Relaxed structures from a DFT study of S on Zn's site at the perfect screw dislocation in ZnS (F-43m)

They can include metastable forms and reference structures, such as a clean host or a free molecule. Learned potentials proposed many of the starting structures, and made any amorphous part.

The defect in the dipole's cell (S289Zn287, charge +1, net moment 1 μB), relaxed in r2SCAN:
576
Lattice="20.1315 -18.6379 1.9058 19.5898 18.6379 -1.9058 0 0 15.2456" pbc="T T T"
Zn 13.951 9.636 -0.683
Zn 27.184 9.751 -0.734
Zn 24.976 6.643 -0.642
S 24.98 8.973 -0.591
S 13.94 11.984 -0.635
S 22.781 5.848 -0.537
Zn 18.363 6.568 -0.534
S 18.364 8.903 -0.538
Zn 20.561 9.7 -0.506
S 20.548 12.033 -0.383
Zn 16.149 12.761 -0.43
Zn 22.744 12.833 -0.419
S 22.69 15.162 -0.192
S 16.089 15.086 -0.147
Zn 18.283 15.905 -0.11
S 1.866 -0.389 0.179
Zn 4.049 0.421 0.224
Zn 37.129 0.346 0.284
Zn 11.918 -2.743 0.397
S 34.914 -0.456 0.399
S 8.465 -0.35 0.413
S 4.023 2.745 0.447
S 29.782 -3.634 0.515
Zn 6.215 3.528 0.617
Zn 32.731 3.455 0.668
S 6.221 5.859 0.662
Zn 29.685 -6.011 0.828
S 32.712 5.79 0.8
S 30.524 2.679 0.875
Zn 8.43 6.593 0.88
S 31.711 -3.079 0.995
Zn 30.521 0.355 0.959
Zn 28.294 6.626 1.036
Zn 10.648 9.659 0.966
Zn 9.794 -5.758 1.136
S 10.654 2.677 1.061
S 12.854 5.774 1.115
S 28.289 8.958 1.143
Zn 10.633 0.348 1.158
S 26.089 5.868 1.247
S 15.061 8.879 1.23
S 7.59 -6.552 1.32
Zn 12.865 3.434 1.261
Zn 26.086 3.544 1.294
Zn 15.058 6.542 1.272
Zn 23.868 9.739 1.33
S 9.806 -3.426 1.367
S 17.286 2.68 1.431
S 19.474 5.811 1.378
Zn 21.669 6.61 1.37
S 21.67 8.943 1.393
Zn 17.26 9.665 1.367
S 28.354 -0.429 1.459
S 23.898 2.75 1.452
Zn 19.477 3.48 1.478
S 17.247 11.999 1.473
S 23.859 12.071 1.465
Zn 19.442 12.8 1.536
Zn 5.287 -2.664 1.644
S 15.128 -0.459 1.558
Zn 17.312 0.349 1.64
S 21.748 -0.385 1.717
Zn 23.922 0.43 1.67
Zn 21.579 15.938 1.745
S 19.392 15.128 1.77
S 19.671 -3.511 2.043
Zn 15.254 -2.764 2.065
Zn 21.85 -2.703 2.055
S 5.161 -0.359 2.111
S 38.285 -0.419 2.142
Zn 0.755 0.39 2.106
S 26.386 -3.458 2.154
Zn 19.738 -15.163 2.33
S 17.522 -6.635 2.342
S 24.145 -6.571 2.342
Zn 19.709 -5.837 2.278
S 13.083 -3.554 2.308
Zn 28.584 -2.634 2.339
Zn 7.334 0.446 2.32
S 17.54 -15.963 2.386
S 19.739 -12.83 2.433
Zn 21.934 -12.032 2.441
S 21.942 -9.697 2.42
Zn 17.525 -8.965 2.447
Zn 33.777 0.349 2.418
Zn 15.327 -12.078 2.543
Zn 24.137 -8.909 2.486
Zn 26.339 -5.796 2.459
S 33.837 2.689 2.549
S 7.332 2.765 2.534
S 15.328 -9.748 2.584
Zn 13.106 -5.868 2.554
S 28.565 -9.703 2.672
Zn 31.609 6.596 2.733
S 30.799 -6.637 2.772
S 31.636 -0.419 2.764
Zn 29.411 3.504 2.821
S 9.542 5.81 2.815
Zn 10.903 -8.909 2.874
Zn 9.537 3.472 2.923
S 29.402 5.835 2.912
S 11.754 8.893 2.894
S 10.902 -6.576 2.995
Zn 11.751 6.555 3
Zn 13.959 9.642 3.128
Zn 27.184 9.752 3.074
Zn 32.987 -5.859 3.185
S 11.802 -0.52 3.21
S 13.97 2.648 3.198
S 27.214 2.743 3.169
S 16.166 5.776 3.193
Zn 24.977 6.642 3.163
S 24.98 8.973 3.217
S 13.967 11.973 3.185
Zn 6.471 -5.781 3.257
Zn 16.167 3.44 3.316
S 22.781 5.848 3.271
Zn 18.363 6.57 3.277
S 18.365 8.905 3.274
Zn 20.561 9.703 3.305
Zn 8.587 -2.619 3.425
Zn 13.98 0.305 3.414
Zn 27.228 0.423 3.371
S 20.594 2.717 3.394
Zn 22.781 3.52 3.352
S 20.548 12.036 3.429
Zn 16.154 12.766 3.393
Zn 22.743 12.836 3.392
S 6.416 -3.445 3.502
S 33.059 -3.575 3.585
S 18.442 -0.419 3.574
S 25.05 -0.372 3.575
Zn 20.622 0.39 3.597
S 22.693 15.165 3.623
Zn 35.185 -2.727 3.721
S 16.141 15.088 3.681
Zn 18.313 15.913 3.711
Zn 18.549 -2.736 3.923
S 16.372 -3.543 3.987
S 23.001 -3.478 3.974
Zn 25.192 -2.679 4.008
S 1.874 -0.382 3.987
Zn 4.056 0.427 4.034
Zn 37.195 0.373 4.091
S 20.856 -15.922 4.221
S 20.83 -6.6 4.195
Zn 16.409 -5.865 4.243
Zn 23.019 -5.806 4.226
Zn 11.916 -2.743 4.208
S 35.016 -0.436 4.205
S 8.466 -0.348 4.223
Zn 16.445 -15.174 4.317
Zn 23.048 -15.122 4.262
S 23.048 -12.791 4.348
Zn 18.636 -12.057 4.346
S 18.639 -9.725 4.35
Zn 20.832 -8.933 4.319
S 29.713 -3.435 4.325
S 4.028 2.751 4.258
S 16.439 -12.843 4.433
S 25.254 -9.671 4.406
S 14.22 -6.645 4.448
S 27.464 -6.564 4.39
Zn 6.219 3.535 4.428
Zn 25.245 -12.007 4.46
Zn 14.22 -8.971 4.502
Zn 32.731 3.489 4.483
S 6.226 5.865 4.473
Zn 27.458 -8.908 4.55
Zn 29.658 -5.772 4.597
Zn 30.533 0.473 4.633
S 32.718 5.818 4.617
S 12.011 -9.709 4.748
S 30.509 2.779 4.722
Zn 8.434 6.605 4.69
Zn 28.293 6.629 4.846
Zn 10.637 9.71 4.755
Zn 9.793 -5.757 4.946
S 10.655 2.678 4.872
S 12.857 5.772 4.93
Zn 10.633 0.349 4.969
S 26.089 5.863 5.049
S 15.066 8.876 5.044
S 28.289 8.962 4.953
S 7.589 -6.551 5.13
Zn 12.867 3.433 5.074
Zn 26.09 3.535 5.08
Zn 15.061 6.541 5.086
Zn 23.868 9.741 5.138
S 9.804 -3.425 5.178
S 17.287 2.678 5.241
S 19.475 5.811 5.188
Zn 21.669 6.611 5.178
S 21.672 8.943 5.203
Zn 17.262 9.663 5.181
Zn 31.791 -2.653 5.334
S 28.353 -0.324 5.297
S 23.899 2.744 5.253
Zn 19.477 3.479 5.287
S 17.255 11.994 5.293
S 23.858 12.073 5.276
S 15.127 -0.46 5.367
Zn 17.311 0.348 5.448
Zn 19.445 12.799 5.352
Zn 5.29 -2.662 5.457
S 21.744 -0.386 5.52
Zn 23.921 0.421 5.457
S 19.401 15.125 5.597
Zn 21.585 15.938 5.564
S 19.671 -3.51 5.846
Zn 21.853 -2.704 5.843
Zn 15.252 -2.765 5.873
S 5.163 -0.356 5.923
Zn 0.777 0.397 5.921
S 26.297 -3.449 5.983
Zn 28.452 -2.592 6.036
S 38.314 -0.412 5.961
Zn 19.757 -15.147 6.143
Zn 19.71 -5.836 6.086
S 13.082 -3.554 6.118
Zn 7.336 0.449 6.131
S 17.564 -15.941 6.198
S 19.748 -12.818 6.244
S 21.946 -9.693 6.231
S 17.522 -6.631 6.152
S 24.14 -6.57 6.154
Zn 33.85 0.332 6.153
Zn 21.942 -12.026 6.252
Zn 17.529 -8.96 6.258
Zn 24.141 -8.905 6.294
Zn 26.335 -5.787 6.259
S 33.834 2.669 6.349
S 7.334 2.768 6.345
Zn 15.334 -12.066 6.355
S 15.332 -9.738 6.396
Zn 13.105 -5.868 6.365
S 31.662 -0.481 6.396
S 28.567 -9.692 6.482
S 30.778 -6.587 6.534
Zn 31.608 6.607 6.549
S 9.543 5.813 6.624
Zn 10.903 -8.907 6.685
Zn 9.539 3.475 6.733
Zn 29.387 3.541 6.654
S 29.396 5.863 6.738
S 11.745 8.91 6.688
S 10.902 -6.574 6.806
Zn 11.749 6.569 6.803
Zn 13.952 9.651 6.927
Zn 27.185 9.754 6.886
Zn 32.979 -5.863 6.967
S 11.802 -0.52 7.022
S 13.973 2.644 7.009
S 27.19 2.788 6.991
S 16.172 5.769 7.004
Zn 24.976 6.645 6.964
S 24.98 8.975 7.025
S 13.951 11.985 6.979
Zn 6.471 -5.78 7.068
Zn 16.171 3.434 7.128
S 22.782 5.847 7.079
Zn 18.367 6.566 7.09
S 18.369 8.901 7.088
Zn 20.564 9.7 7.118
S 32.964 -3.545 7.221
Zn 8.586 -2.619 7.239
Zn 13.981 0.302 7.227
Zn 27.184 0.473 7.163
S 20.593 2.715 7.203
Zn 22.781 3.518 7.152
S 20.55 12.032 7.245
Zn 16.143 12.766 7.196
Zn 22.744 12.834 7.206
S 6.414 -3.445 7.317
S 18.438 -0.42 7.383
S 25.023 -0.353 7.388
Zn 20.619 0.389 7.4
S 22.688 15.161 7.445
Zn 35.133 -2.753 7.489
S 16.1 15.09 7.471
Zn 18.283 15.905 7.516
Zn 18.543 -2.737 7.725
S 16.367 -3.543 7.796
S 22.957 -3.48 7.787
Zn 25.127 -2.66 7.816
S 1.881 -0.383 7.806
Zn 4.061 0.426 7.848
Zn 37.187 0.361 7.894
S 20.867 -15.915 8.035
S 20.821 -6.604 8.006
Zn 23.008 -5.809 8.032
Zn 11.919 -2.743 8.02
S 35 -0.453 7.997
S 8.464 -0.348 8.035
Zn 16.444 -15.179 8.124
Zn 23.057 -15.118 8.075
Zn 20.829 -8.936 8.129
Zn 16.408 -5.865 8.054
S 29.684 -3.428 8.088
S 4.03 2.75 8.072
S 16.438 -12.848 8.243
S 23.052 -12.788 8.161
Zn 18.635 -12.059 8.157
S 18.636 -9.728 8.161
S 25.254 -9.67 8.217
S 27.457 -6.56 8.197
Zn 6.221 3.532 8.24
Zn 25.249 -12.005 8.271
Zn 14.22 -8.968 8.315
S 14.219 -6.643 8.259
Zn 32.727 3.467 8.282
S 6.224 5.863 8.285
Zn 27.456 -8.904 8.357
Zn 29.653 -5.764 8.378
Zn 30.495 0.388 8.392
S 32.712 5.798 8.424
S 30.513 2.708 8.497
Zn 8.433 6.599 8.5
S 12.011 -9.701 8.563
Zn 10.632 9.701 8.557
S 10.655 2.677 8.682
S 12.857 5.77 8.731
Zn 28.288 6.646 8.669
Zn 9.794 -5.756 8.758
Zn 10.633 0.348 8.78
S 15.067 8.869 8.838
S 28.288 8.974 8.771
S 7.59 -6.549 8.941
Zn 12.866 3.431 8.882
Zn 26.064 3.573 8.891
S 26.08 5.892 8.865
Zn 15.061 6.534 8.89
S 9.806 -3.424 8.99
S 19.478 5.807 9.001
Zn 21.673 6.606 8.99
S 21.674 8.939 9.016
Zn 17.261 9.662 8.989
Zn 23.871 9.735 8.951
Zn 31.777 -2.722 9.093
S 28.313 -0.317 9.081
S 17.29 2.677 9.056
S 23.886 2.757 9.068
Zn 19.482 3.475 9.101
S 17.245 11.997 9.1
S 23.861 12.068 9.088
S 15.13 -0.46 9.181
Zn 19.439 12.797 9.162
Zn 5.285 -2.665 9.273
S 21.727 -0.384 9.332
Zn 17.315 0.346 9.263
Zn 23.896 0.436 9.266
S 19.366 15.123 9.412
Zn 21.559 15.932 9.379
Zn 21.812 -2.702 9.648
S 19.643 -3.517 9.657
Zn 15.257 -2.765 9.687
Zn 28.38 -2.587 9.728
S 5.16 -0.36 9.739
Zn 0.766 0.39 9.732
S 26.246 -3.455 9.785
S 38.301 -0.418 9.771
Zn 19.702 -5.842 9.897
S 13.085 -3.553 9.931
Zn 33.846 0.325 9.937
Zn 7.333 0.444 9.944
S 17.559 -15.951 10.006
Zn 19.753 -15.153 9.952
S 21.94 -9.698 10.043
S 17.515 -6.638 9.964
S 24.126 -6.576 9.964
S 19.744 -12.823 10.056
Zn 21.938 -12.031 10.063
Zn 17.523 -8.966 10.069
Zn 24.134 -8.913 10.103
Zn 26.318 -5.797 10.056
S 31.661 -0.515 10.147
Zn 15.328 -12.075 10.165
S 15.327 -9.746 10.207
Zn 13.107 -5.866 10.178
S 33.828 2.66 10.154
S 7.33 2.763 10.158
S 28.562 -9.698 10.29
S 30.758 -6.591 10.337
Zn 29.401 3.515 10.436
S 9.539 5.804 10.435
Zn 31.609 6.598 10.357
Zn 10.904 -8.903 10.499
Zn 9.536 3.466 10.544
S 29.401 5.842 10.539
S 11.745 8.888 10.486
S 10.903 -6.571 10.619
Zn 11.748 6.548 10.609
Zn 13.957 9.61 10.727
Zn 27.184 9.755 10.704
Zn 32.955 -5.886 10.763
S 11.803 -0.52 10.833
S 13.972 2.647 10.82
S 27.183 2.824 10.788
S 16.167 5.775 10.817
Zn 24.975 6.645 10.792
S 24.98 8.975 10.844
S 13.958 11.948 10.756
Zn 6.473 -5.783 10.88
Zn 27.145 0.529 10.931
Zn 16.169 3.438 10.94
S 22.782 5.848 10.897
Zn 18.365 6.565 10.899
S 18.366 8.901 10.897
Zn 20.563 9.697 10.928
S 32.936 -3.56 11.004
Zn 8.588 -2.62 11.049
Zn 13.981 0.304 11.038
S 20.595 2.714 11.021
Zn 22.782 3.52 10.977
Zn 16.143 12.754 11.01
Zn 22.744 12.83 11.015
S 6.417 -3.447 11.128
S 20.549 12.03 11.052
S 18.442 -0.421 11.201
S 25.009 -0.348 11.192
Zn 20.622 0.387 11.225
S 22.687 15.158 11.247
Zn 35.11 -2.748 11.278
S 16.031 15.086 11.297
Zn 18.245 15.899 11.335
S 16.37 -3.545 11.613
S 22.907 -3.492 11.593
Zn 18.547 -2.738 11.551
Zn 25.046 -2.658 11.596
S 1.863 -0.389 11.621
Zn 4.047 0.418 11.662
Zn 37.174 0.356 11.701
S 20.859 -15.922 11.846
S 20.812 -6.611 11.819
Zn 22.999 -5.821 11.845
Zn 11.92 -2.742 11.831
S 34.982 -0.458 11.795
S 8.465 -0.35 11.848
Zn 16.44 -15.187 11.931
Zn 23.05 -15.125 11.886
Zn 20.823 -8.942 11.941
Zn 16.408 -5.867 11.868
S 29.626 -3.446 11.856
S 4.021 2.743 11.884
S 23.046 -12.794 11.972
Zn 18.63 -12.065 11.968
S 18.63 -9.734 11.973
S 25.245 -9.678 12.028
S 27.442 -6.577 12
S 16.433 -12.855 12.054
Zn 25.242 -12.014 12.082
Zn 14.22 -8.972 12.127
S 14.219 -6.646 12.072
Zn 6.212 3.522 12.052
Zn 32.736 3.466 12.093
S 6.215 5.852 12.097
Zn 27.448 -8.926 12.165
Zn 29.627 -5.794 12.183
Zn 30.539 0.403 12.179
S 32.714 5.796 12.235
S 30.52 2.711 12.297
Zn 8.424 6.578 12.313
S 12.011 -9.708 12.373
Zn 10.626 9.629 12.364
S 10.654 2.676 12.495
S 12.854 5.773 12.546
Zn 28.295 6.626 12.477
Zn 9.795 -5.756 12.571
Zn 10.633 0.347 12.593
S 28.29 8.958 12.581
Zn 31.666 -2.596 12.73
Zn 12.865 3.432 12.694
Zn 26.081 3.551 12.731
S 26.087 5.875 12.685
Zn 15.057 6.54 12.706
S 15.055 8.879 12.663
S 7.591 -6.549 12.756
S 9.807 -3.425 12.802
S 28.3 -0.198 12.841
S 19.475 5.809 12.813
Zn 21.669 6.608 12.805
S 21.671 8.94 12.828
Zn 17.258 9.657 12.8
Zn 23.868 9.738 12.765
S 17.287 2.678 12.867
S 23.896 2.752 12.888
Zn 19.479 3.478 12.914
S 17.246 11.994 12.908
S 23.859 12.069 12.9
S 15.129 -0.46 12.993
Zn 19.442 12.795 12.97
Zn 5.285 -2.667 13.08
Zn 28.077 -2.425 13.084
Zn 17.313 0.348 13.077
Zn 23.915 0.433 13.097
S 21.744 -0.386 13.155
S 19.375 15.122 13.204
Zn 21.567 15.932 13.179
S 19.662 -3.513 13.482
Zn 15.255 -2.765 13.5
Zn 21.84 -2.702 13.499
S 5.159 -0.362 13.548
Zn 0.742 0.381 13.548
S 26.17 -3.475 13.572
S 38.266 -0.426 13.591
Zn 19.705 -5.84 13.714
S 13.084 -3.555 13.743
Zn 33.822 0.303 13.742
S 17.549 -15.957 13.817
Zn 19.744 -15.159 13.764
S 17.518 -6.637 13.778
S 24.125 -6.58 13.778
Zn 7.332 0.443 13.755
S 19.738 -12.829 13.867
Zn 21.933 -12.035 13.875
S 21.935 -9.702 13.854
Zn 17.524 -8.966 13.882
Zn 24.129 -8.918 13.917
Zn 26.324 -5.828 13.867
S 31.646 -0.557 13.936
Zn 15.33 -12.077 13.977
S 15.328 -9.748 14.019
Zn 13.106 -5.869 13.99
S 33.82 2.642 13.968
S 7.33 2.762 13.969
S 28.547 -9.719 14.102
S 30.744 -6.661 14.135
S 9.54 5.805 14.249
Zn 31.609 6.592 14.169
Zn 10.904 -8.909 14.31
Zn 29.41 3.491 14.262
S 11.742 8.896 14.313
S 10.903 -6.576 14.43
Zn 9.536 3.467 14.357
S 29.404 5.822 14.351
Zn 11.748 6.553 14.428
Zn 32.957 -6.092 14.563
S 32.89 -3.697 14.637
S 11.802 -0.52 14.645
S 13.97 2.647 14.632
S 27.204 2.77 14.624
S 16.165 5.776 14.628
Zn 6.471 -5.782 14.692
Zn 13.98 0.305 14.849
Zn 27.199 0.459 14.839
S 20.595 2.716 14.832
Zn 16.167 3.439 14.75
Zn 22.782 3.52 14.791
S 6.416 -3.446 14.937
Zn 8.588 -2.62 14.86
S 18.443 -0.419 15.012
S 25.04 -0.356 15.021
Zn 20.624 0.39 15.038
Zn 35.154 -2.709 15.147
S 16.371 -3.544 15.425
S 22.985 -3.476 15.429
Zn 18.547 -2.736 15.364
Zn 25.162 -2.647 15.502
S 20.825 -6.604 15.631
S 20.849 -15.929 15.658
Zn 16.43 -15.194 15.745
Zn 23.041 -15.13 15.698
Zn 16.408 -5.866 15.68
Zn 23.013 -5.807 15.666
S 23.041 -12.798 15.784
Zn 18.628 -12.067 15.781
S 18.633 -9.733 15.785
S 25.242 -9.682 15.84
Zn 20.826 -8.938 15.754
S 27.449 -6.584 15.821
S 16.431 -12.861 15.866
Zn 25.238 -12.019 15.895
Zn 14.219 -8.973 15.938
S 14.219 -6.648 15.883
Zn 27.445 -8.938 15.985
S 12.011 -9.714 16.184
